DD-PBE0 on HSE06 geometries gives an interstitial H atom in orthorhombic HfO2 (Pca21) (charge 0, spin 1/2, about C1 symmetry) (remark: this charge is never the stable one; the electron may be partly the host's own) a total hydrogen spin population of 0.28 electrons, a total hafnium spin population of 0.39 electrons and a total oxygen spin population of 0.33 electrons.
r²SCAN on HSE06 geometries gives a substitutional P impurity at the Si site adjacent to an interstitial H atom in sinoite (Si2N2O) (charge -1, spin 1/2, about C1 symmetry) (remark: this charge is never the stable one) a total hydrogen spin population of 0.00 electrons, a total nitrogen spin population of 0.21 electrons, a total oxygen spin population of 0.08 electrons, a total phosphorus spin population of 0.67 electrons and a total silicon spin population of 0.04 electrons.
DD-PBE0 on HSE06 geometries predicts that a vacancy of Zn next to interstitial H in wurtzite ZnO (P63mc) (charge 0, spin 1/2, about C1 symmetry) has a total hydrogen spin population of 0.00 electrons, a total oxygen spin population of 0.98 electrons and a total zinc spin population of 0.02 electrons.
DD-PBE0 on HSE06 geometries predicts that Zr on Si's site next to interstitial H in alpha-quartz SiO2 (P3221) (charge 0, spin 1/2, about C1 symmetry) (remark: this charge is never the stable one) has a total hydrogen spin population of 0.02 electrons, a total oxygen spin population of 0.29 electrons, a total silicon spin population of 0.08 electrons and a total zirconium spin population of 0.61 electrons.
PBEsol on HSE06 geometries predicts that a Si-on-N antisite defect adjacent to an interstitial H atom in β-Si3N4 (P63/m) (charge -1, spin 1/2, on the N site with 3 Si at a mean 1.74 Å, about C1 symmetry) (remark: this charge is never the stable one) has a total hydrogen spin population of 0.20 electrons, a total nitrogen spin population of 0.23 electrons and a total silicon spin population of 0.56 electrons.
PBEsol on HSE06 geometries gives an O-site vacancy adjacent to an interstitial H atom in m-ZrO2 (charge -2, spin 1/2, on the O site with 4 Zr at a mean 2.21 Å, about C1 symmetry) a total hydrogen spin population of 0.02 electrons, a total oxygen spin population of 0.28 electrons and a total zirconium spin population of 0.71 electrons.
PBEsol on HSE06 geometries gives a substitutional N impurity at the O site adjacent to an interstitial H atom in hafnon (HfSiO4) (charge -1, spin 1/2, about C1 symmetry) (remark: this charge is never the stable one; not a gapped ground state in this method) a total hydrogen spin population of 0.01 electrons, a total hafnium spin population of 0.70 electrons, a total nitrogen spin population of 0.00 electrons, a total oxygen spin population of 0.24 electrons and a total silicon spin population of 0.04 electrons.
HSE06 predicts that Sn at a substitutional site adjacent to an interstitial H atom in diamond cubic Si (Fd-3m) (charge 0, spin 1/2, about C3v symmetry) (remark: this charge is never the stable one; sensitive to the k-mesh) has a total hydrogen spin population of 0.08 electrons, a total silicon spin population of 0.63 electrons and a total tin spin population of 0.29 electrons.
HSE06 gives an interstitial H atom adjacent to interstitial O in hexagonal La2O3 (charge 0, spin 1/2, about Cs symmetry) (remark: this charge is never the stable one) a total hydrogen spin population of 0.01 electrons, a total lanthanum spin population of 0.01 electrons and a total oxygen spin population of 0.97 electrons.